the reaction Rh(EtCp)(cod)* + O* → Rh(cyclo[CH2CH2CHCHCH2CHCHCH])(EtCp)* + OH* on Rh(100), cod: 1,5-cyclooctadiene; harmonic transition-state theory on RPBE//rev-vdW-DF2 (remark: an adsorbed state has a lower form, perhaps behind a barrier; a lower path, on which other bonds change too, may exist); lg(kf/s⁻¹) at 200 °C, site-normalised, unit coverages: -3.4; lg(kf/s⁻¹) at 300 °C, site-normalised, unit coverages: -0.5; lg(kf/s⁻¹) at 400 °C, site-normalised, unit coverages: 1.5
elementary step Ru(acac)2(CO)2(ads) → Ru(CH3C(O)CHC(CH2)O)(acac)(CO)2(ads) + H(ads) on NH-precovered Ru(10-15) (5.9 NH/nm²), 1.69 nm² cell, acac: acetylacetonate; harmonic transition-state theory on r2SCAN+rVV10//rev-vdW-DF2 (remark: the same calculation in rev-vdW-DF2 missed its lab check on clean surfaces' barriers; the search may have missed a lower arrangement of the layer; may be too fast, as any rise to the separated fragments isn't counted); log10(k1/s⁻¹), forward step, T = 200 °C: 5.9; log10(k1/s⁻¹), forward step, T = 300 °C: 7.1; log10(k1/s⁻¹), forward step, T = 400 °C: 7.9; log10 of the reactive uptake coefficient at 300 °C, excluding site blocking by the layer: 0.0
elementary step IrO(CHD)* → IrO* + CHD* over Ir(211), chd: 1,3-cyclohexadiene; harmonic transition-state theory on optB88-vdW//rev-vdW-DF2 (remark: the same calculation in rev-vdW-DF2 missed its lab check on barriers; an adsorbate's ring lies on the surface, and has nearly left its metal; DFT didn't follow the whole path); log10(k1/s⁻¹), forward step, T = 200 °C: 11.8; log10(k1/s⁻¹), forward step, T = 300 °C: 12.0; log10(k1/s⁻¹), forward step, T = 400 °C: 12.1
the reaction MoO2Cl2* → MoOCl2* + O* on Si-terminated Mo3Si(110) precovered with 7.4 CH3 per nm², 1.35 nm² cell; harmonic transition-state theory on rev-vdW-DF2 (remark: this method missed its lab check on clean surfaces' barriers; the surface itself rearranges; the layer rearranges into a higher form than its reference, and a lower one may exist; the layer has a lower arrangement that the search missed; the barrier may be far too high, as the path may not begin at the reactant's lowest pose; the barrier may be far too high, as the top wasn't joined to the reactant; no saddle, as the path falls straight to the products; may be too fast, as any rise to the separated fragments isn't counted); log10(k1/s⁻¹), forward step, T = 200 °C: 4.6; log10(k1/s⁻¹), forward step, T = 300 °C: 6.0; log10(k1/s⁻¹), forward step, T = 400 °C: 6.9